Simulation summary

Q: What does DFT-HSE06 give for a (110)-oriented AgSc3Mg4 surface (P4/mmm) (slab thickness = 7.4 Å)?
A: The theoretical band gap E_g is 0.00 eV.

Task: estimate the SG4 result for the (010) surface of Ta10Nb3 (P-1) (16.2 Å film).
Answer: theoretical band gap E_g 0.00 eV